Calculated properties

zircon (ZrSiO₄), phosphorus–yttrium defect pair (PSi–YZr), charge 0, C2v symmetry / r2SCAN / mean P–O distance (defect P to 4 O neighbours) 1.536 Å / total spin magnetic moment 0 Bohr magnetons
Σ5 (310)[001] symmetric tilt grain boundary of Cu3Au-type Al₃Sc with substitutional Ag on Al sites, 0.95 solute atoms per nm² / PBEsol + Landauer transport (remark: the same calculation in r2SCAN missed its lab check on pure metals' clean boundaries; may not be converged) / added area-specific resistance vs. the undoped boundary 0.070 fΩ m² / RA product 1.82 fΩ m² / mean electron reflectance 51.5 % / conductance per area from the Landauer formula 0.2822 ×10¹⁵ S/m²